Formula & Case & Functional & Remark & Result \\
\hline
the gas-phase protolysis Mo(OH)3Cl2 + H2O → Mo(OH)4Cl + HCl & - & ωB97X-D3(BJ) & - & entropy change of the reaction at 298 K and 1 bar -8.3 J/(mol K); ΣZPE(products) − ΣZPE(reactants) -5.2 kJ mol⁻¹ \\
amorphous oxide of In and Zn in the atomic ratio 2:1 & In atom (bonded to 6 O at 2.12 to 2.27 Å), defect-free, quenched sample 5 & HSE06 on r2SCAN geometries & such values missed their lab check, which had only other elements; a learned potential made the glass & ¹¹⁵In quadrupole coupling C_Q (eQV_zz/h) -155 MHz \\
hydroxylated monoclinic ZrO$_2$(001) with 7.5 bridging OH per nm² & etch step *Zr + *OH + HF(g) + NH3(g) → *Zr-F + H2O(g) + NH3(g) (HF turning OH into H2O, with NH3 as the proton's relay), 1.07 nm² cell & rev-vdW-DF2//r2SCAN+rVV10 & not checked against measurements; a better way to the gas may need less; a higher saddle may lie on the way; a lower path may exist; the saddle covers only a later part of the step & overall reaction barrier, taken as the greatest climb from any state to a later one on the energy profile including desorption 2.10 eV \\
reaction Zr(CH3O)(MeCp)2(CH3)* → Zr(CH3O)(MeCp)2* + CH3* on Al-terminated D023-ZrAl3(110) & - & harmonic transition-state theory on optB88-vdW//rev-vdW-DF2 & the same calculation in rev-vdW-DF2 missed its lab check on barriers & log10(k$_f$/s⁻¹) at 200 °C 8.3; log10(k$_f$/s⁻¹) at 300 °C 9.2; log10(k$_f$/s⁻¹) at 400 °C 9.8; lg(k$_{rev}$/s⁻¹) at 300 °C, site-normalised, unit coverages 1.4; log10 of the reaction probability per gas-surface collision at 300 °C 0.0 \\
ferroelectric o-phase (Pca21) Hf$_{0.5}$Zr$_{0.5}$O$_2$ (001) layer between two grounded Ti-terminated TiN (111) contacts & 8 cation planes thick, ordered alloy, rock-salt TiN strained to fit the film, abrupt single-domain model, polarization counted from cubic fluorite, with Ta in place of all the outermost cations and 1/2 O added for each outermost cation at its top interface, polarized toward the top interface & TASK on r2SCAN+rVV10 geometries & not checked against measurements; the reference film became distorted at an interface & electron barrier shift ΔΦ$_e$ at the upper interface (nonstoichiometric minus stoichiometric) 0.97 eV \\
amorphous oxide of In and Ga in the atomic ratio 2:1 & In atom (bonded to 5 O; to 6 O without the defect; 2.43 Å from the defect) at an O vacancy holding one H (charge -1; as H on metal; the missing O was bonded to 4 In; nearest metals In at 2.0 Å, In at 2.2 Å, In at 2.4 Å, In at 2.6 Å and Ga at 3.4 Å) & DFT-r2SCAN & not checked against measurements; a learned potential made the glass; it may ionize in a larger cell; metals trap two of the electrons, and in HSE06 such forms are almost never as stable as charge +1; includes a lasting rearrangement of the glass; without the cell's charged background, about 0.2 eV higher per unit of positive charge; with the core hole its sign may differ & initial-state indium 1s core-electron binding energy minus its mean value in the film without defects 0.00 eV; In 1s binding energy shift in the initial-state approximation, relative to the same atom without the defect 0.36 eV \\
cluster of 3 Ta atoms on a MoTe$_2$ monolayer & lowest form found, unreacted with the surface & rev-vdW-DF2 & the same calculation in r2SCAN+rVV10 missed its lab check; rests on an intact structure that is metastable against reacting with the surface & per-atom dissociation energy of the supported cluster into isolated adatoms 2.36 eV; energy cost of splitting off one atom as an isolated adatom 4.16 eV; formation energy per metal atom (reference: bulk metal) 3.67 eV; E$_b$ = (E$_{slab}$ + n E$_{atom}$ − E$_{cluster}$/slab)/n 4.59 eV \\
the reaction Ru(dmpd)2* + O* → Ru(dmpd)* + CH3C(CH2)CHC(CH3)CH2O* on Ru(0001) & dmpd: 2,4-dimethylpentadienyl & optB88-vdW//rev-vdW-DF2 & this method puts whole depositions too far uphill & Δ$_r$E for separately adsorbed species -1.67 eV \\
low quartz (O$_2$Si) & substitutional As on the Si site paired with substitutional C on the O site, net spin 0 μB at charge -1 and 1 μB at charge -2, in a metastable form at charge -1 & DFT-r2SCAN & it has rearranged away from the named sites; one charge is never the lowest (negative U); the pair isn't bound at some charges; such energies were too low in their lab check & vertical electron photoionization energy of the defect in charge state -2 2.72 eV; vertical emission energy for recombination of a valence band hole with the defect in charge state -2 3.89 eV \\
potassium interstitial in amorphous W$_{39}$Si$_{23}$N$_{38}$ & relaxed from the largest voids, mean over sites & DFT-r2SCAN & this method missed its lab check; a learned potential made the glass; other atoms move most in some hops; the glass settled further at some sites; single hops understate the barrier to diffusion & migration barrier of the lowest-energy single hop, relative to its starting site 2.78 eV; solution energy at the easiest hop's saddle against bulk K 3.47 eV \\
bare Cu(111) & S atom (bonded to C and S, and to Cu of the surface; one of 2 alike) of intact adsorbed Me2S2, coverage 1.14 per nm² & r2SCAN ΔSCF on r2SCAN+rVV10 geometries & not checked against measurements; at best metastable, as a reacted form is lower & core-level S 2p3/2 binding-energy shift (relative to S bonded to C and S in gaseous Me2S2, after adding the adsorbate-free surface's work function) -0.89 eV; initial-state part of the S 2p3/2 shift (relative to S bonded to C and S in gaseous Me2S2, after adding the adsorbate-free surface's work function) 2.40 eV; final-state (screening) part of the S 2p3/2 shift (relative to S bonded to C and S in gaseous Me2S2, after adding the adsorbate-free surface's work function) -3.29 eV \\
beta-Ga$_2$O$_3$ & substitutional N on the O site paired with a Li interstitial defect, charge 0, on the O site with 4 Ga at 1.87 to 2.07 Å & DFT-r2SCAN & - & Bader charge of one O atom 2.8 Å from the defect center -1.31 e; Bader charge of one Ga atom 3.0 Å from the defect center 1.87 e; Bader charge of one Ga atom 3.2 Å from the defect center 1.89 e; Bader charge of one O atom 3.3 Å from the defect center -1.35 e; Bader charge of one O atom 3.5 Å from the defect center -1.30 e; Bader charge of one Ga atom 3.5 Å from the defect center 1.83 e \\